Calculated properties

polar orthorhombic ZrO2 whose cation sites are 6.25% Y and 6.25% Sc, with 3.12% of the O sites vacant to compensate, stress-free, one quasi-random Zr28Y2Sc2O62 cell, single domain, axis 1 the long one and 3 along the polarization as counted from fluorite | DFT-r2SCAN (remark: not checked against measurements; a more distorted form of the stress-free polar phase is lower) | piezoelectric tensor component d33 -0.9 pm/V | piezoelectric tensor component d31 -0.4 pm/V | piezoelectric tensor component d32 -3.8 pm/V | piezoelectric tensor component d15 -0.6 pm/V | piezoelectric tensor component d24 10.6 pm/V | piezoelectric strain coefficient d33,f of a laterally clamped film, along c -2.30 pm/V
Hf0.5Zr0.5O2:(Ca,Nb) in the polar Pca2₁ phase, on 6.25% and 12.5% of cation sites respectively, stress-free, one quasi-random Hf13Zr13Nb4Ca2O64 cell, single domain, axis 1 the long one and 3 along the polarization as counted from fluorite | DFT (LDA) (remark: not checked against measurements) | piezoelectric tensor component d33 -3.6 pm/V | piezoelectric tensor component d31 -1.4 pm/V | piezoelectric tensor component d32 -2.5 pm/V | piezoelectric tensor component d15 -1.1 pm/V | piezoelectric tensor component d24 10.6 pm/V | piezoelectric strain coefficient d33,f of a laterally clamped film, along c -5.02 pm/V
polar orthorhombic (Pca21) HfO2 with Lu on 3.12% of the cation sites and Ta on 3.12% of the cation sites, stress-free, one quasi-random Hf30LuTaO64 cell, single domain, axis 1 the long one and 3 along the polarization as counted from fluorite | r2SCAN+rVV10 (remark: not checked against measurements) | piezoelectric tensor component d33 -2.1 pm/V | piezoelectric tensor component d31 -2.7 pm/V | piezoelectric tensor component d32 -1.8 pm/V | piezoelectric tensor component d15 -2.4 pm/V | piezoelectric tensor component d24 6.6 pm/V | piezoelectric strain coefficient d33,f of a laterally clamped film, along c -3.47 pm/V
wurtzite BeO with Mg on 8.33% of the cation sites, stress-free, one quasi-random Be44Mg4O48 cell, single domain | r2SCAN+rVV10 (remark: not checked against measurements) | piezoelectric tensor component d33 2.2 pm/V | piezoelectric tensor component d31 -1.0 pm/V | piezoelectric tensor component d15 -0.7 pm/V | piezoelectric strain coefficient d33,f of a laterally clamped film, along c 1.73 pm/V
wurtzite Al0.67Sc0.33N co-doped with Ti on 8.33% of cation sites and C on 8.33% of anion sites, stress-free, one quasi-random Al28Sc16Ti4C4N44 cell, single domain | DFT-PBEsol (remark: the same calculation in r2SCAN+rVV10 missed its lab check) | piezoelectric tensor component d33 47.8 pm/V | piezoelectric tensor component d31 -16.2 pm/V | piezoelectric tensor component d15 -1.7 pm/V | piezoelectric strain coefficient d33,f of a laterally clamped film, along c 20.11 pm/V
HfO2:(Sc,P) in the polar Pca2₁ phase, on 9.38% and 9.38% of cation sites respectively, stress-free, one quasi-random Hf26Sc3P3O64 cell, single domain, axis 1 the long one and 3 along the polarization as counted from fluorite | DFT-r2SCAN (remark: not checked against measurements; functionals disagree widely) | piezoelectric tensor component d33 0.5 pm/V | piezoelectric strain coefficient d33,f of a laterally clamped film, along c -1.69 pm/V
w-Al0.67Sc0.33N:Gd with Gd at 2.08% of cation sites, stress-free, one quasi-random Al31Sc16GdN48 cell, single domain | DFT (LDA) (remark: the same calculation in r2SCAN+rVV10 missed its lab check) | piezoelectric tensor component d33 34.2 pm/V | piezoelectric tensor component d31 -12.2 pm/V | piezoelectric tensor component d15 -2.7 pm/V | piezoelectric strain coefficient d33,f of a laterally clamped film, along c 15.55 pm/V
polar orthorhombic (Pca21) Hf0.5Zr0.5O2 with La on 6.25% of the cation sites and P on 6.25% of the cation sites, stress-free, one quasi-random Hf14Zr14La2P2O64 cell, single domain, axis 1 the long one and 3 along the polarization as counted from fluorite | DFT-PBEsol (remark: not checked against measurements; the polar phase is strongly distorted; a more distorted form of the stress-free polar phase is lower; uncertain, as one strain is very soft; functionals disagree widely) | piezoelectric tensor component d33 -2.2 pm/V
wurtzite Al0.67Sc0.33N with Mg on 6.25% of the cation sites and compensating vacancies on 2.08% of the N sites, stress-free, one quasi-random Al29Sc16Mg3N47 cell, single domain | DFT-HSE06 (remark: the same calculation in r2SCAN+rVV10 missed its lab check) | piezoelectric tensor component d33 28.1 pm/V | piezoelectric tensor component d31 -9.7 pm/V | piezoelectric tensor component d15 -2.6 pm/V | piezoelectric strain coefficient d33,f of a laterally clamped film, along c 14.74 pm/V
polar orthorhombic (Pca21) Hf0.5Zr0.5O2 with Mn on 9.38% of the cation sites and compensating vacancies on 4.69% of the O sites, stress-free, one quasi-random Zr15Hf14Mn3O61 cell, single domain, axis 1 the long one and 3 along the polarization as counted from fluorite | DFT-HSE06 (remark: not checked against measurements) | piezoelectric tensor component d33 -1.4 pm/V | piezoelectric tensor component d31 1.3 pm/V | piezoelectric tensor component d32 -3.0 pm/V | piezoelectric tensor component d15 2.4 pm/V | piezoelectric tensor component d24 11.9 pm/V | piezoelectric strain coefficient d33,f of a laterally clamped film, along c -2.02 pm/V
polar orthorhombic (Pca21) ZrO2 with In on 6.25% of the cation sites and Nb on 6.25% of the cation sites, stress-free, one quasi-random Zr28In2Nb2O64 cell, single domain, axis 1 the long one and 3 along the polarization as counted from fluorite | DFT-r2SCAN (remark: not checked against measurements) | piezoelectric tensor component d33 -1.9 pm/V | piezoelectric tensor component d31 -6.2 pm/V | piezoelectric tensor component d32 -2.6 pm/V | piezoelectric tensor component d15 -4.6 pm/V | piezoelectric tensor component d24 9.0 pm/V | piezoelectric strain coefficient d33,f of a laterally clamped film, along c -4.29 pm/V
wurtzite ZnO doped with Li on 8.33% of cation sites and charge-compensated by vacancies on 4.17% of the O sites, stress-free, one quasi-random Zn44Li4O46 cell, single domain | DFT (LDA) (remark: the same calculation in r2SCAN+rVV10 missed its lab check) | piezoelectric tensor component d33 13.0 pm/V | piezoelectric tensor component d31 -6.4 pm/V | piezoelectric tensor component d15 -14.8 pm/V | piezoelectric strain coefficient d33,f of a laterally clamped film, along c 6.49 pm/V
ZrO2:(Sc,Ta) in the polar Pca2₁ phase, on 3.12% and 3.12% of cation sites respectively, stress-free, one quasi-random Zr30ScTaO64 cell, single domain, axis 1 the long one and 3 along the polarization as counted from fluorite | DFT-r2SCAN (remark: not checked against measurements) | piezoelectric tensor component d33 -1.8 pm/V | piezoelectric tensor component d31 -4.3 pm/V | piezoelectric tensor component d32 -2.9 pm/V | piezoelectric tensor component d15 -4.0 pm/V | piezoelectric tensor component d24 8.5 pm/V | piezoelectric strain coefficient d33,f of a laterally clamped film, along c -3.93 pm/V
(Mg, Ta)-codoped w-GaN with Mg on 8.33% and Ta on 4.17% of cation sites, stress-free, one quasi-random Ga42Mg4Ta2N48 cell, single domain | DFT (LDA) (remark: the same calculation in r2SCAN+rVV10 missed its lab check) | piezoelectric tensor component d33 3.8 pm/V | piezoelectric tensor component d31 -1.8 pm/V | piezoelectric tensor component d15 -3.5 pm/V | piezoelectric strain coefficient d33,f of a laterally clamped film, along c 2.71 pm/V
(Be, Ti)-codoped w-GaN with Be on 16.7% and Ti on 16.7% of cation sites, stress-free, one quasi-random Ga32Be8Ti8N48 cell, single domain | DFT-HSE06 (remark: the same calculation in r2SCAN+rVV10 missed its lab check) | piezoelectric tensor component d33 4.7 pm/V | piezoelectric tensor component d31 -1.6 pm/V | piezoelectric tensor component d15 -0.9 pm/V | piezoelectric strain coefficient d33,f of a laterally clamped film, along c 3.60 pm/V
S-doped wurtzite Zn0.67Mg0.33O (4.17% anion substitution), stress-free, one quasi-random Zn32Mg16O46S2 cell, single domain | DFT-HSE06 (remark: the same calculation in r2SCAN+rVV10 missed its lab check) | piezoelectric tensor component d33 12.5 pm/V | piezoelectric tensor component d31 -5.7 pm/V | piezoelectric tensor component d15 -8.9 pm/V | piezoelectric strain coefficient d33,f of a laterally clamped film, along c 6.85 pm/V
polar orthorhombic (Pca21) ZrO2 with La on 12.5% of the cation sites and compensating vacancies on 3.12% of the O sites, with the dopants clustered on neighbouring sites, stress-free, Zr28La4O62 cell, single domain, axis 1 the long one and 3 along the polarization as counted from fluorite | DFT-r2SCAN (remark: not checked against measurements; the polar phase is strongly distorted; uncertain, as one strain is very soft) | piezoelectric tensor component d33 122.7 pm/V | piezoelectric tensor component d31 268.2 pm/V | piezoelectric tensor component d32 -218.0 pm/V | piezoelectric tensor component d15 508.2 pm/V | piezoelectric tensor component d24 97.9 pm/V
polar orthorhombic ZrO2 (space group Pca2_1) with 12.5% of the cations replaced by Sc and 6.25% of the anions replaced by F, stress-free, one quasi-random Zr28Sc4O60F4 cell, single domain, axis 1 the long one and 3 along the polarization as counted from fluorite | DFT (LDA) (remark: not checked against measurements) | piezoelectric tensor component d33 -2.7 pm/V | piezoelectric tensor component d31 -0.7 pm/V | piezoelectric tensor component d32 -2.8 pm/V | piezoelectric tensor component d15 -2.3 pm/V | piezoelectric tensor component d24 7.8 pm/V | piezoelectric strain coefficient d33,f of a laterally clamped film, along c -3.91 pm/V
w-Al0.67Sc0.33N:B with B at 4.17% of cation sites, stress-free, one quasi-random Al30Sc16B2N48 cell, single domain | DFT (LDA) (remark: the same calculation in r2SCAN+rVV10 missed its lab check) | piezoelectric tensor component d33 36.0 pm/V | piezoelectric tensor component d31 -13.0 pm/V | piezoelectric tensor component d15 -2.3 pm/V | piezoelectric strain coefficient d33,f of a laterally clamped film, along c 16.63 pm/V
w-AlN:B with B at 6.25% of cation sites, stress-free, one quasi-random Al45B3N48 cell, single domain | DFT-r2SCAN (remark: the same calculation in r2SCAN+rVV10 missed its lab check) | piezoelectric tensor component d33 4.5 pm/V | piezoelectric tensor component d31 -1.8 pm/V | piezoelectric tensor component d15 -1.9 pm/V | piezoelectric strain coefficient d33,f of a laterally clamped film, along c 3.49 pm/V
(Be, Si)-codoped w-AlN with Be on 4.17% and Si on 4.17% of cation sites, stress-free, one quasi-random Al44Be2Si2N48 cell, single domain | DFT-PBEsol (remark: the same calculation in r2SCAN+rVV10 missed its lab check) | piezoelectric tensor component d33 5.8 pm/V | piezoelectric tensor component d31 -2.4 pm/V | piezoelectric tensor component d15 -2.8 pm/V | piezoelectric strain coefficient d33,f of a laterally clamped film, along c 4.35 pm/V
wurtzite AlN with Zn on 16.7% of the cation sites and V on 8.33% of the cation sites, stress-free, one quasi-random Al36Zn8V4N48 cell, single domain | DFT (LDA) (remark: the same calculation in r2SCAN+rVV10 missed its lab check; the gap is narrow, which makes responses unsure) | piezoelectric tensor component d33 6.6 pm/V | piezoelectric tensor component d31 -2.7 pm/V | piezoelectric tensor component d15 -2.9 pm/V | piezoelectric strain coefficient d33,f of a laterally clamped film, along c 4.68 pm/V
(In, La)-codoped w-AlN with In on 8.33% and La on 8.33% of cation sites, stress-free, one quasi-random Al40In4La4N48 cell, single domain | DFT-PBEsol (remark: the same calculation in r2SCAN+rVV10 missed its lab check) | piezoelectric tensor component d33 7.4 pm/V | piezoelectric tensor component d31 -3.2 pm/V | piezoelectric tensor component d15 -6.1 pm/V | piezoelectric strain coefficient d33,f of a laterally clamped film, along c 5.10 pm/V
ZrO2:(Ba,Nb) in the polar Pca2₁ phase, on 3.12% and 6.25% of cation sites respectively, stress-free, one quasi-random Zr29Nb2BaO64 cell, single domain, axis 1 the long one and 3 along the polarization as counted from fluorite | DFT-r2SCAN (remark: not checked against measurements) | piezoelectric tensor component d33 -2.3 pm/V | piezoelectric tensor component d31 -7.0 pm/V | piezoelectric tensor component d32 -2.9 pm/V | piezoelectric tensor component d15 -3.9 pm/V | piezoelectric tensor component d24 11.3 pm/V | piezoelectric strain coefficient d33,f of a laterally clamped film, along c -5.05 pm/V